the reaction CH3OH* → CH2OH* + H* on Si-terminated MnP-type RhSi(011) (axes b < a < c) by rev-vdW-DF2 (remark: not checked against measurements) => reaction energy with each species adsorbed separately 0.31 eV
BH2OC(CH3)(CHC(CH3)(O))* → acac* + BH2* on Mo(321), acac: acetylacetonate by optB88-vdW//rev-vdW-DF2 (remark: not checked against measurements) => reaction energy with each species adsorbed separately -0.83 eV
fluorinated ZnO(10-10) in the wurtzite structure, 11.9×10¹⁴ F/cm², ligand transfer F* + AlH(CH3)2 → H* + AlF(CH3)2, which hands H to a top Zn atom (originally bonded to 4 F and 1 O), 1.34 nm² cell by ωB97M-V//r2SCAN+rVV10 (remark: not checked against measurements; the surface is metastable, as it has a lower form) => E_rxn for the most stable form of the surface found, isolated reactants to isolated products -0.84 eV
Ti(NH3)Br3* → Ti(HBr)(NH2)Br2* on N/Ti-terminated TiN(100) by r2SCAN+rVV10//rev-vdW-DF2 (remark: this method puts whole depositions too far uphill) => reaction energy with each species adsorbed separately 1.32 eV
clean cobalt (0001) surface, reaction MoOCl4 → MoOCl3* + Cl*, 0.84 nm² cell by rev-vdW-DF2//r2SCAN+rVV10 (remark: not checked against measurements) => reaction energy before product desorption, relative to the separated reactants, with the surface annealed -3.95 eV
β-Si3N4(0001) with 6.0 NH2 and 6.0 NH per nm², etch step (*N)2(*NH)Si(SH) + HF(g) + H2O(g) → (*N)2(*NH)SiF + H2O(g) + H2S(g) (HF replacing SH, with H2O as the proton's relay), 1.50 nm² cell by r2SCAN+rVV10 (remark: not checked against measurements) => net energy change from isolated reactants to isolated products -0.94 eV, relative energy of the adsorbed product state (separated reactants = 0) -1.62 eV, desorption energy E_des of both gas-phase products 0.68 eV
the reaction CHCHCHCCH* → CHCHCH* + CHC* on Si-terminated NiSi2(111) by r2SCAN+rVV10//rev-vdW-DF2 (remark: not checked against measurements) => reaction energy with each species adsorbed separately 0.73 eV
(101) surface of α-cristobalite SiO2 with 4.9 single Si-OH groups per nm², reaction OH* + BuSH → SBu* + H2O (BuSH = butanethiol), 1.63 nm² cell by HSE06-D3(BJ)//r2SCAN+rVV10 (remark: not checked against measurements) => E(separated products) − E(separated reactants) 0.12 eV
elementary step *Zn(C2H5) + *H → *Zn + *C2H6 over Rh(111) by rev-vdW-DF2 (remark: this method puts whole depositions too far uphill) => reaction energy with each species adsorbed separately -0.15 eV
Si(100)-(2×1) with two H per dimer, one on each dimer atom, reaction Si-H* + Ru(chd)(CO)3 → Si-Ru(CO)3(chd·H)* (Ru(chd)(CO)3 = tricarbonyl(1,3-cyclohexadiene)ruthenium), 1.18 nm² cell by rev-vdW-DF2//r2SCAN+rVV10 (remark: not checked against measurements) => ΔE_rxn (separated reactants → adsorbed products) -0.09 eV
amorphous HfO2 with 6.7 OH per nm², reaction [C2H5S]* + HfCl4 → Cl* + [C2H5S]HfCl3 at a full inhibitor layer of ethanethiol (bound by EtSH + OH* → C2H5S* + H2O; 3.3 per nm²), 1.19 nm² cell by r2SCAN+rVV10 (remark: not checked against measurements; in the adsorbed product the ligand only bridges to the surface; one patch of a glass that a learned potential made) => ΔE_rxn (separated reactants → adsorbed products) -1.25 eV
BH2OC(CH3)(CHC(CH3)(O))* → acac* + BH2* on Ru(0001), acac: acetylacetonate by rev-vdW-DF2 (remark: not checked against measurements) => reaction energy with each species adsorbed separately 0.41 eV
reaction TiBr4* + SiCl3* → TiBr3* + SiBrCl3* on Si-terminated C49-TiSi2(021) (axes a < c < b) by optB88-vdW//rev-vdW-DF2 (remark: this method puts whole depositions too far uphill; the surface itself rearranges) => reaction energy with each species adsorbed separately -0.14 eV
reaction Ru(Cp)* + H* → Ru* + CpH* on Ru/Si-terminated CsCl-type RuSi(110) by optB88-vdW//rev-vdW-DF2 (remark: this method puts whole depositions too far uphill) => reaction energy with each species adsorbed separately 1.34 eV
the reaction CH3CH* + O* → CH2CH* + OH* on Ir(111) by RPBE//rev-vdW-DF2 (remark: not checked against measurements) => reaction energy with each species adsorbed separately 0.03 eV
clean copper (111) surface, reaction AlH3(NMe3) → AlH3* + NMe3* (AlH3(NMe3) = trihydrido(trimethylamine)aluminium), 0.88 nm² cell by optB88-vdW//r2SCAN+rVV10 (remark: not checked against measurements) => reaction energy before product desorption, relative to the separated reactants, with the surface annealed -1.15 eV
reaction SiN(CH3)2* → N(CH3)2* + Si* on Si-terminated tetragonal WSi2(112) by rev-vdW-DF2 (remark: not checked against measurements) => reaction energy with each species adsorbed separately -0.41 eV
the reaction SiH* → H* + Si* on W(110) by RPBE//rev-vdW-DF2 (remark: not checked against measurements) => reaction energy with each species adsorbed separately -0.27 eV
the reaction Al(C2H5)2(MeCp)* → Al(C2H5)2* + (MeCp)* on Al/Sc-terminated Al3Sc(111) by r2SCAN+rVV10//rev-vdW-DF2 (remark: this method puts whole depositions too far uphill) => reaction energy with each species adsorbed separately -0.94 eV
the reaction SiClI3* → SiI3* + Cl* on Si-terminated PtSi(011) (axes b < a < c) by rev-vdW-DF2 (remark: not checked against measurements; a pose with a barely broken bond is lower) => reaction energy with each species adsorbed separately -1.57 eV
splitting of chemisorbed AlH2I into adsorbed AlHI and a hydrogen adatom on Al-terminated Al3Ti(110) by rev-vdW-DF2 (remark: this method puts whole depositions too far uphill) => reaction energy with each species adsorbed separately 0.06 eV
reaction Al(acac)(CH3)* → Al(acac)* + CH3* on Al-terminated θ-CuAl2(001), acac: acetylacetonate by optB88-vdW//rev-vdW-DF2 (remark: this method puts whole depositions too far uphill; the surface itself rearranges) => reaction energy with each species adsorbed separately 0.73 eV
reaction cyclo[CH2CHCHCHCHCH]* → C6H6* + H* on Si-terminated Mo5Si3(110) by optB88-vdW//rev-vdW-DF2 (remark: not checked against measurements) => reaction energy with each species adsorbed separately -0.06 eV
MgAl2O4 in the amorphous state, reaction Mg-O + H2O → Mg-OH + H-O of one molecule with one Mg-O bond, at one 2.2 Å bond picked as typical, with the attacked Mg bonded to 5 O, and the leaving O to 2 Al and 2 Mg at angles of 90°, 95° and 106° to the bond by rev-vdW-DF2 on r2SCAN+rVV10 geometries (remark: the same calculation in r2SCAN+rVV10 missed its lab check on reaction energies; a learned potential made the glass; other bonds change too; the search is unsure in glasses with a metal) => ΔEr with respect to the isolated gas molecule and the empty glass host (exothermic if < 0) 0.60 eV